formula; system; functional; remark; 200 °C forward rate constant, log10(k/s⁻¹); 300 °C forward rate constant, log10(k/s⁻¹); 400 °C forward rate constant, log10(k/s⁻¹)
Co(CO)3(NO)(ads) → Co(CO)3(ads) + NO(ads) on CoAl(110) (Al/Co termination, Al precoverage 14.3 nm⁻²); supercell area of 0.91 nm²; harmonic transition-state theory on optB88-vdW//rev-vdW-DF2; "the same calculation in rev-vdW-DF2 missed its lab check on clean surfaces' barriers; the surface itself rearranges; the layer rearranges into a lower form than its reference; an adsorbed state may be short-lived; only an estimate, as no saddle converged; may be too fast, as any rise to the separated fragments isn't counted"; 10.0; 10.5; 10.9